First-principles data

crystal & space group & case & method & PBEsol band gap [eV] \\
\hline
K2CuAuI4 & Fmm2 & compare: mixture & DFT (PBEsol) & 2.21 \\